Simulation summary

C₁₁H₉ClCuN₉ in P2₁/m, no. 11 was studied in r²SCAN+rVV10, where its average Cu Bader charge equals 0.99 e, its average C Bader charge equals 0.49 e, its average N Bader charge equals -0.73 e, its average H Bader charge equals 0.09 e and its average Cl Bader charge equals -0.64 e.
Within r2SCAN, LiTlRhF₆ in Cmm2, no. 35 is found to have an average Li Bader charge of 0.93 e, an average Tl Bader charge of 1.40 e, an average Rh Bader charge of 1.71 e and an average F Bader charge of -0.67 e.